Calculated properties

crystal, space group, method, remark, ΔE_mix vs. P3m1 MgZnSSe and P3m1 SnZnSSe [meV atom⁻¹]
MgSn2Zn3S3Se3, P31m, DFT (PBE), doubtful: the cell and its end members may not have kept one structure, 64.41